[r²SCAN+D3(BJ)-ATM] La4RhO7 in C2/m, neutral La interstitial, 36-atom cell: density of states within about 0.4 eV of the Fermi energy = 0.001 states/eV per atom
[MS-B86bl] In₆PAs₅ in R3, Ge at the As position (site 2 of 3), 1 of 20 replaced: calculated ε(lowest unoccupied) − ε(highest occupied) = 0.000 eV
[HSE] C11b Cr₂Al, Zr at the Cr position, 1 of 18 replaced: density of states within about 0.4 eV of the Fermi energy = 0.486 states/eV per atom
[r²SCAN+D3(BJ)-ATM] BaSrGe₂(010) surface in Pmc2₁, film thickness 18.8 Å: calculated electronic band gap = 0.00 eV